wurtzite indium nitride, Ta-on-In substitution, charge state +2, free-carrier scattering neglected, defect concentration 1 × 10²⁰ cm⁻³ | r2SCAN + T-matrix and Boltzmann transport (remark: this method missed its lab check on dopants that give free carriers; the defect's scattering is probably a little low) | mean defect-induced phonon scattering rate at 0.5 THz: 0.014 ns⁻¹ | mean defect-induced phonon scattering rate at 1 THz: 0.24 ns⁻¹ | mean defect-induced phonon scattering rate at 1.5 THz: 1.4 ns⁻¹ | mean defect-induced phonon scattering rate at 2 THz: 4.7 ns⁻¹ | mean defect-induced phonon scattering rate at 3 THz: 21 ns⁻¹ | mean defect-induced phonon scattering rate at 4 THz: 25 ns⁻¹
β-gallium oxide, Mn-on-Ga substitution, octahedrally coordinated Ga site, +1 charge state, spin with 3 unpaired electrons, without carrier scattering, 1e20 cm⁻³ defects | HSE06 (partly with r2SCAN force constants) + T-matrix and Boltzmann transport (remark: the same calculation in r2SCAN missed its lab check on dopants that give free carriers; the defect's scattering is probably a little low; leaves out scattering by the defect's spin or reorientation; the longest shear waves are probably too slow) | mean defect-induced phonon scattering rate at 1 THz: 0.057 ns⁻¹
4H-silicon carbide, As interstitial, polytype 4H, q = 0, 1 unpaired electron(s), defect density 1×10^20 cm^-3 | HSE06 (partly with r2SCAN force constants) + T-matrix and Boltzmann transport (remark: the same calculation in r2SCAN missed its lab check; leaves out scattering by the defect's spin or reorientation; from a small supercell, whose images affect the defect strongly) | mean defect-induced phonon scattering rate at 2 THz: 1.3 ns⁻¹ | mean defect-induced phonon scattering rate at 3 THz: 9.6 ns⁻¹ | mean defect-induced phonon scattering rate at 4 THz: 79 ns⁻¹ | mean defect-induced phonon scattering rate at 6 THz: 360 ns⁻¹ | mean defect-induced phonon scattering rate at 8 THz: 210 ns⁻¹ | mean defect-induced phonon scattering rate at 12 THz: 150 ns⁻¹
ZnInGaO$_{4}$ (indium gallium zinc oxide) [R3m, No. 160], Ge-on-Zn substitution, ordered model, q = +2, n$_{def}$ = 1×10²⁰ cm⁻³, without phonon-carrier scattering | HSE06 (partly with r2SCAN force constants) + T-matrix and Boltzmann transport (remark: the same calculation in r2SCAN missed its lab check on dopants that give free carriers; the defect's scattering is probably a little low; the real, disordered material conducts heat much less well) | mean defect-induced phonon scattering rate at 0.5 THz: 0.024 ns⁻¹ | mean defect-induced phonon scattering rate at 1 THz: 0.58 ns⁻¹